Computed values

We ran DFT (PBEsol) on Zn4SeTe3 (P-4m2) and found that its lattice constant a is 4.226 Å and its lattice constant c is 11.87 Å.